* AgCd (Pm-3m), (110) surface, 7.0 Å film: DFT-r2SCAN (remark: doubtful: the cells may differ in a second way, such as a distortion that only some of them made, so their differences needn't come from the stated change) WF 4.33 eV
* La3RhPt2Sn3 (P-62m), (10-10) surface, 19.7 Å film: DFT-r2SCAN WF 2.70 eV
* MgRh2, (10-10) slab, about 13 Å thick, with Cd for the outermost Mg: DFT-PBEsol WF 4.50 eV
* orthorhombic YZn4Ga2(100) slab (Cmmm), 10.1 Å film: DFT-r2SCAN WF 4.32 eV
* Fe2Co2Pd, (101) slab, about 11 Å thick (on the ordered crystal's own axes): N12 WF 4.04 eV
* InBiO2, (10-10) film, about 9 Å thick (on the ordered crystal's own axes), with Au for the outermost Bi: HISS+SOC (remark: doubtful) WF 4.04 eV
* orthorhombic perovskite NaOsO3(001) slab, 10.6 Å film: vdW-DF WF 4.56 eV
* trigonal Sc3RhCu2(10-10) slab (P-3m1), 7.8 Å film: DFT-HSE06 WF 3.41 eV
* GaSb, (100) slab, about 14 Å thick: vdW-DF3-opt1 WF 4.49 eV
* Pt3TeSe5, Sb-for-Te substitution in a sheet, 1 in 4: DFT-HSE06 (remark: doubtful) WF 5.91 eV
* monoclinic Ta2WS5Se (Cm), freestanding sheet, 1 layer: r2SCAN+D3(BJ) (remark: doubtful) WF 5.88 eV
* tetragonal RuRh2Pt(110) slab (P4mm), 7.6 Å film: DFT (LDA) WF 5.34 eV